- hexagonal lanthanum(III) oxide, strontium substituting for lanthanum paired with hafnium substituting for lanthanum, charge -2, on the O site with 4 La at 2.37 to 2.45 Å, atom: Sr with 7 O at 2.42 to 3.01 Å, part of the defect: r²SCAN ΔSCF (remark: such values missed their lab check, which had only other elements; less sure, as charge may have moved towards the hole) Sr 3d core-level binding energy shift relative to substitutional Sr on the La site in charge state -1 0.10 eV, final-state relaxation contribution to the Sr 3d BE shift (reference: Sr on the La sublattice at charge -1) -0.04 eV
- ordered Hf0.5Zr0.5O2 (No. 7), oxygen vacancy defect paired with strontium substituting for hafnium, polar orthorhombic phase, Hf and Zr in alternate (001) planes, charge -2, on the O site with 2 Hf at 2.04 to 2.13 Å and 1 Zr at 2.17 Å, atom: Sr with 7 O at 2.34 to 2.96 Å, part of the defect: HSE06 ΔSCF on r²SCAN geometries (remark: such values missed their lab check, which had only other elements) Sr 3d core-level binding energy shift relative to substitutional Sr on the Hf site in charge state -2 0.13 eV
- m-zirconium oxide, strontium substituting for zirconium paired with fluorine substituting for oxygen, charge -1, on the O site with 3 Zr at 2.05 to 2.16 Å, atom: Sr with 6 O at 2.28 to 2.45 Å and 1 F at 2.31 Å, part of the defect: r²SCAN ΔSCF (remark: such values missed their lab check, which had only other elements) Sr 3d core-level binding energy shift relative to substitutional Sr on the Zr site in charge state -2 0.46 eV, initial-state term of ΔEB(Sr 3d) (reference: Sr on the Zr site, defect charge -2) 0.41 eV, final-state relaxation contribution to the Sr 3d BE shift (reference: Sr on the Zr sublattice at charge -2) 0.05 eV